DFT results

crystal & space group & system & theory & result \\
\hline
ordered YSc$_{0.5}$In$_{0.5}$N$_2$ & P4/mmm & under biaxial strain of +1.5% in the (001) plane & GGA-PBEsol & average volume per atom 13.5 Å³/atom \\
indium aluminum nitride InAl$_6$N$_7$ & R3m & uniaxial strain ε = +1% along [0001] & r²SCAN & total (electronic + ionic) dielectric constant 8.8 \\